Calculated properties

With B2GP-PLYP-D3(BJ)//ωB97X-D3(BJ), we obtain for the gas-phase ion-pair formation e⁻ + GeH2(NMe2)2 → GeH(NMe2)2⁺ + H⁻ + e⁻ (remark: not checked against measurements) a thermochemical threshold at 0 K of 8.59 eV.